At the r2SCAN+rVV10 level, a surface O atom (bonded to H and 2 Zn; accepting an H bond from N; 0.4 Å above the adsorbate-free surface's top heavy atom) beside intact adsorbed HNMe2 on hydroxylated wurtzite ZnO(0001) surface with 5.6 OH per nm² in bridge sites (θ = 0.92 nm⁻²) (remark: the slab has an unscreened polarization field; a bond of the surface opens) shows a bond length O-H of 0.96 Å, a bond length O-Zn of 2.14 Å and a hydrogen-bond length from H to its acceptor (accepted from N) of 1.74 Å. According to optB86b-vdW on r2SCAN geometries, an Au dopant on a Nb site in Nb₄N₃ (I4/mmm) (lowest-energy inequivalent site) (remark: not checked against measurements) has a solution energy (against bulk Au and bulk Nb) of 3.72 eV. At the r2SCAN+rVV10 level, a Cl atom (bonded to 2 In of the surface) of reacted TaCl5 (split into Cl4Ta (on In and O) and Cl (on In)) on bixbyite In₂O₃ exposing an adsorbate-free (111) plane (θ = 0.56 nm⁻²) (remark: other products may be lower) shows a shortest bond length Cl-In (to the surface) of 2.52 Å, a longest bond length Cl-In (to the surface) of 2.76 Å and a height above the adsorbate-free surface's top heavy atom of 0.9 Å. According to PBE0-D3(BJ) on a saddle from the learned potential OrbMol-v2, the gas-phase reaction RuCl₄ + HI → RuCl₃I + HCl (remark: not checked against measurements; DFT didn't confirm this saddle; a ground state's spin is unsure) has a transition-state electronic energy relative to the separated reactants (singlet path) of 26.1 kJ/mol. At the LAK on r2SCAN geometries level, an O atom (bonded to 2 In and 2 Zn; 3.37 Å from the defect) at an O vacancy holding two H (charge +2; as one H on metal and a hydroxyl; the missing O was bonded to 4 In; nearest metals In at 2.2 Å, In at 2.2 Å, In at 2.5 Å, Zn at 3.0 Å and In at 3.1 Å) in non-crystalline In–Ga–Zn oxide with [In]:[Ga]:[Zn] = 2:1:3 (remark: such values missed their lab check; a learned potential made the glass; includes a lasting rearrangement of the glass) shows a quadrupole coupling C_Q of ¹⁷O of 2.82 MHz. At the transition-state theory on r2SCAN+rVV10 with PBEsol's prefactor level, a single nickel adatom at the B-type step edge, with its triangular microfacet, on rhodium (111) (remark: this method missed its lab check on barriers; the slab's magnetism may be an artefact; the prefactor is assumed, and may be tenfold off) shows a rate per path of descending the step by exchange (25 °C) of 23000 s⁻¹, a rate per path of descending the step by exchange (100 °C) of 950000 s⁻¹, a rate per path of descending the step by exchange (250 °C) of 6.6e+07 s⁻¹ and a rate per path of descending the step by exchange (400 °C) of 6.9e+08 s⁻¹. According to B2GP-PLYP-D3(BJ)//ωB97X-D3(BJ), the gas-phase dissociative electron attachment e⁻ + SbH(iPr)2 → SbH(iPr) + iPr⁻ (remark: not checked against measurements) has a thermochemical threshold energy at 0 K of 2.50 eV. At the r2SCAN+rVV10 level, the reaction Hf(NMe2)* + 3 F* → HfF3(NMe2)(g) at the added Hf atom (originally bonded to 6 F) on (100) HfF₄ with one additional HfF₄ unit (simulation cell with a 1.52 nm² cross-section parallel to the surface) (remark: not checked against measurements) shows a desorption energy of the etch product of 2.45 eV. At the r2SCAN+rVV10 level, Mg_2 on Ru(0001)-(2×2)-O (0.25 ML, hcp sites) (lowest in energy among the flat-lying isomers) (remark: the slab's magnetism may be an artefact) shows a shortest Mg-Mg distance within the cluster of 2.92 Å, a shortest distance to a surface O atom of 1.97 Å, a net Bader charge on the cluster of 2.64 e, a net Hirshfeld spin moment on the cluster of 0.0 μB and an adhesion energy against the free cluster frozen in this shape (positive if bound) of 5.17 eV. At the RPBE on r2SCAN geometries level, W on Ru's site in amorphous Ru46W28N26 (mean over sites) (remark: not checked against measurements; a learned potential made the glass; only 2 sites gave a value; sites were chosen for an easy hop of the host's atom) shows a barrier to hop into a neighbouring Ru vacancy of 0.99 eV. At the harmonic transition-state theory on optB88-vdW//rev-vdW-DF2 level, IrF₆(ads) → IrF₅(ads) + F(ads) on Si-terminated IrSi(011), axes b < a < c, at an Ir precoverage of 19.1 nm⁻² (1.57 nm² of surface per periodic cell) (remark: the same calculation in rev-vdW-DF2 missed its lab check on clean surfaces' barriers; the surface itself rearranges; may be too fast, as any rise to the separated fragments isn't counted) shows a log10 of the forward rate constant in s⁻¹ (200 °C) of 12.6, a log10 of the forward rate constant in s⁻¹ (300 °C) of 12.7, a log10 of the forward rate constant in s⁻¹ (400 °C) of 12.7 and a log10 of the reaction probability per collision from the gas (300 °C) of 0.0. According to rev-vdW-DF2, the band of the antisymmetric C-H stretch of CH3 bonded to C (the lower in wavenumber of 2 such; 2 modes per cell) at the reacting site after the step Ru(dmbd)(CO)3 → Ru(dmbd)(CO)2* + CO* (dmbd = 2,3-dimethylbutadiene) on bare (110)-oriented W (cell covering 1.1 square nanometres) (remark: such values missed their lab check in r2SCAN+rVV10; the product may have lower forms) has a harmonic wavenumber (intensity-weighted mean) of 2960 cm-1. At the ωB97M-V//ωB97X-D3(BJ) level, the gas-phase oxidative addition WCp2 + SiH2Cl2 → W(SiH2Cl)Cp2Cl (remark: this method missed its lab check on activation energies; strong spin-orbit coupling is left out) shows an activation enthalpy at 298 K (from separated reactants, triplet path) of 5.7 kJ/mol. According to r2SCAN+rVV10, a 2-atom Pd cluster on bare RuO2(110) (lowest form found, unreacted with the surface) (remark: this method missed its lab check; the slab's magnetism may be an artefact) has a binding energy per atom against isolated adatoms (positive if bound) of 0.30 eV, an energy to detach one atom as an isolated adatom of 0.60 eV and a binding energy per atom against free atoms (positive if bound) of 2.91 eV. According to rev-vdW-DF2//r2SCAN+rVV10, the reaction O-H* + ZrCp(NMe2)3 → O-Zr(C5H5)(NMe2)2* + HNMe2 (first ligand exchange) on amorphous HfO₂ with 6.7×10¹⁴ OH/cm² (cell cross-section 1.19 nm² parallel to the surface) (remark: r2SCAN+rVV10 missed its lab check on barriers; a barrierless path may exist; one patch of a glass that a learned potential made; other bonds change too; the path ends above the lowest product, and the step's own rise may be far lower) has an overall barrier (largest rise from any state to a later one, desorption included) of 0.48 eV. According to r2SCAN+rVV10, β-Si3N4(0001) with 6.0 OH and 6.0 NH per nm², after replacing 0.7 OH per nm² by Br (1.50 nm² cell) (remark: from a provisional projection; the starting surface has a lower form) has a mean ICOHP of the intact back bonds to N before the modification (surface Si bonded to 1 Br of the added atoms) of -8.18 eV and a mean ICOHP of the intact back bonds to N after the modification (surface Si bonded to 1 Br of the added atoms) of -8.17 eV. According to harmonic transition-state theory on rev-vdW-DF2, the reaction CH3* → CH2* + H* on Al/Cu-terminated η2-CuAl(001) (axes b < c < a) (remark: this method missed its lab check on barriers) has a log10 of the forward rate constant in s⁻¹ (200 °C) of -4.9, a log10 of the forward rate constant in s⁻¹ (300 °C) of -2.0, a log10 of the forward rate constant in s⁻¹ (400 °C) of 0.1 and a log10 of the backward rate constant in s⁻¹ (300 °C, per site at unit coverages) of 2.1. At the r2SCAN+rVV10 level, a short-circuited TiN(111)/ZrO₂(001)/TiN(111) capacitor with a polar Pca2_1 film and Ti-terminated electrodes (10 cation layers thick, TiN (NaCl structure) strained to the film's in-plane lattice, single-domain state, abrupt interfaces, polarization zero at cubic fluorite) (remark: this method missed its lab check; a band edge is near the Fermi level in r2SCAN+rVV10, so carriers may spill into the film; includes any change in the interface's bonding) shows an effective screening length of 0.066 Å. At the G0W0@ωB97X-D3(BJ)//ωB97X-D3(BJ) level, gaseous Rh(C2H4) (name: (ethylene)rhodium) (remark: not checked against measurements) shows a binding energy of occupied level 13 (counted from the highest, with levels of like energy grouped) of 15.5 eV, a binding energy of occupied level 14 (counted from the highest, with levels of like energy grouped) of 19.0 eV and a binding energy of occupied level 15 (counted from the highest, with levels of like energy grouped) of 23.6 eV. According to rev-vdW-DF2, the band of the O-H stretch of hydrogen-bonded OH bonded to Si (one mode per cell) at the reacting site after the step Hf-O-H* + SiMe3(NMe2) → Hf-O-SiMe3* + HNMe2 (earlier: HfCl4 binds at O-H and loses Cl as HCl, then H2O replaces the grafted group's Cl with OH, releasing HCl (three times)) on (101) surface of α-cristobalite SiO₂ with 4.9 Q³ silanols/nm² (cell covering 1.6 square nanometres) (remark: such values missed their lab check in r2SCAN+rVV10; another conformer than in r2SCAN+rVV10; the product may have lower forms) has a harmonic wavenumber of 3238 cm-1. At the harmonic transition-state theory on optB88-vdW//rev-vdW-DF2 level, *SiCl₃OCH(CH₃)₂ → *SiCl₂OCH(CH₃)₂ + *Cl on the Si/Ti-terminated Ti₅Si₃(0001) facet (remark: the same calculation in rev-vdW-DF2 missed its lab check on barriers; the program warned about an electronic state; an earlier saddle may be higher; further bonds break past the saddle) shows a log10 of the forward rate constant in s⁻¹ (200 °C) of 12.8, a log10 of the forward rate constant in s⁻¹ (300 °C) of 12.7, a log10 of the forward rate constant in s⁻¹ (400 °C) of 12.7, a log10 of the backward rate constant in s⁻¹ (300 °C, per site at unit coverages) of -6.3 and a log10 of the reaction probability per collision from the gas (300 °C) of 0.0. At the PBEsol ΔSCF on r2SCAN+rVV10 geometries level, a Cl atom (bonded to B; one of 3 alike) of intact adsorbed BCl3 on Si₀.₅Ge₀.₅(100) with every Si–Ge dimer saturated by OH (on Si) and H (on Ge), adjacent dimers in a row oppositely oriented (θ = 0.82 nm⁻²) (remark: not checked against measurements; one random arrangement of the alloy) shows a core-level Cl 2p3/2 binding-energy shift (relative to Cl bonded to B in gaseous BCl3) of -3.06 eV. According to ωB97M(2) with measured sublimation enthalpies and rev-vdW-DF2's formation energy of the solid, the reaction 1/2 [ScCl3]2(g) + 5/6 Si3H8(g) → ScSi(s) + 3/2 SiCl2(g) + 10/3 H2(g) (remark: the same calculation in ωB97M-V missed its lab check) has a reaction enthalpy at 298 K of 2.94 eV. At the r2SCAN+rVV10 on rev-vdW-DF2 geometries level, an ordered monolayer of the thiol C18H38S (R-SH → RS* + H*, R = octadecyl, H* on a surface anion) on bare Ga₂O₃(010) in its β phase (molecules packed at 1.46 per nm², 1 to a cell) (remark: this kind of calculation missed its lab check; such changes were mostly too negative; includes a rearrangement of the surface) shows a change in work function on coating (the step in the vacuum level, with no band bending) of -0.03 eV.